| Compound | Space group | Case | Theory | Work function [eV] |
|---|---|---|---|---|
| GaRh2La2 | Cmce | (110) facet, outermost layer LaRh, subsurface LaRh | DFT-r2SCAN | 2.81 |
| Al3CuY8 | P6_3mc | (10-10) facet, outermost layer Y, subsurface Y2Al2 | DFT-r2SCAN | 3.04 |
| Ag2Y | I4/mmm | (110) facet, outermost layer Ag2Y, subsurface Ag2Y | DFT-r2SCAN | 3.64 |
| Cu4Nd3Ge4 | Immm | (001) facet, outermost layer Nd, subsurface 2 Cu | DFT-r2SCAN | 2.46 |
| CuDyGe | P6_3mc | (10-12) facet, outermost layer Ge, subsurface Cu and 2 Dy | DFT-r2SCAN | 4.03 |
| Mn3Fe2Si3 | P63/mcm | (10-11) surface, ending in Mn over FeSi | DFT-r2SCAN | 4.24 |
| CsCl-type LiHg | Pm-3m | (100) surface, ending in half a plane of Li over Hg | DFT-r2SCAN | 2.85 |
| Al20Cr2U | Fd-3m | (100) facet, outermost layer 2 Al, subsurface UAl4 | DFT-r2SCAN | 4.04 |
| Ru2LaGe2 | I4/mmm | (001) facet, outermost layer Ge, subsurface 2 Ru | DFT-r2SCAN | 4.96 |
| La2Mg4CoCu | Amm2 | (001) surface, ending in 2 Mg over Cu | DFT-r2SCAN | 3.03 |
| RhLaSi3 | I4mm | (001) facet, outermost layer Rh, subsurface 2 Si | DFT-r2SCAN | 4.52 |
| Co7Sm2B3 | P6/mmm | (10-11) facet, outermost layer Co (out of CoB), subsurface Sm | DFT-r2SCAN | 3.82 |
| Gd4Ru6O19 | I23 | (211) surface, ending in O (out of 3 O) over O | DFT-r2SCAN | 4.35 |
| CoTi2 | Fd-3m | (111) facet, outermost layer 3 Ti, subsurface Co | DFT-r2SCAN | 3.08 |
| Al8Cr4Lu | I4/mmm | (100) facet, outermost layer Al, subsurface Al and 4 Cr | DFT-r2SCAN | 4.57 |
| Y2RuZn4 | P4/nmm | (001) surface, ending in 2 Y over Y | DFT-r2SCAN | 2.67 |